First-principles data

MoP2S in P-1, triclinic, (101) slab | r2SCAN | surface energy σ 0.62 J/m²
ordered CaHf0.5Ti0.5O3 in R3, rhombohedral | HSE06 | calculated band gap 5.00 eV
PdV2F12 in P21, monoclinic | r²SCAN+U+rVV10 | mass per unit volume 3.90 g/cc | energy above the lowest-energy combination of other phases -15 meV atom⁻¹
ZrTi3N4 in Pm-3m | r²SCAN+rVV10 | cell volume per atom 10.2 Å^3/atom
TaSiTe in P4/nmm, tetragonal, (001) slab | r²SCAN+rVV10 | electron work function 4.34 eV
KFe12Sb6 in P-31m, trigonal | r2SCAN | maximum local magnetic moment 2.72 μ_B | magnetisation μ0M 1.06 T | magnitude of the spin polarization at the Fermi level 31 % | lowest energy among non-FM spin configurations, referenced to FM 19.1 meV per magnetic atom
BiGa(BO3)2 in R-3c, rhombohedral | r2SCAN | cell volume per atom 10.6 Å^3/atom
Li14Pt5B10C10 in R-3m, rhombohedral | r²SCAN+D4 | ΔHf -0.48 eV/atom
AlGeTe in R-3m | r²SCAN+rVV10 | net magnetic moment μ 0.00 μ_B/atom
Mg3IrO6 in R-3, rhombohedral | r2SCAN | maximum local magnetic moment 1.18 μ_B | magnetisation μ0M 0.00 T | lowest energy among non-FM spin configurations, referenced to FM -60 meV per magnetic atom
SrVSi2O6 in C2/c | r²SCAN+U | lowest energy among non-FM spin configurations, referenced to FM -38 meV per magnetic atom
Rh4Ge3Bi in R3, rhombohedral | r²SCAN+rVV10 | ΔHf -0.31 eV/atom
Li3Cu2Al3Se6I2 in I-43m, cubic | r²SCAN+rVV10 | net magnetic moment μ 0.00 μ_B/atom
beryllium chromate in I-4, tetragonal | r²SCAN+rVV10 | net magnetic moment μ 0.00 μ_B/atom
strontium disulfide in Pa-3, cubic | r²SCAN+rVV10 | ΔHf -1.56 eV/atom
Y2GaGe in Cmcm, orthorhombic | r2SCAN | net magnetic moment μ 0.00 μ_B/atom